DFT results

Compound	Symmetry	Functional	Remark	Result
RbCuCl3	C2/c	r2SCAN+rVV10	-	elastic stiffness C11 38.6 GPa; elastic stiffness C12 13.2 GPa; elastic stiffness C13 9.4 GPa; elastic stiffness C22 40.3 GPa; elastic stiffness C23 8.6 GPa; elastic stiffness C33 38.4 GPa
Y2CuTe	Cmcm	r2SCAN+rVV10	metallic, and in good metals electrons carry most of the heat	bulk modulus divided by modulus of rigidity 2.01; longitudinal acoustic velocity 4.33 km s⁻¹; speed of sound (transverse waves) 2.37 km s⁻¹; average sound velocity 2.64 km s⁻¹; Debye temperature θ_D 268 K; minimum lattice contribution to the thermal conductivity 0.59 W/(m K)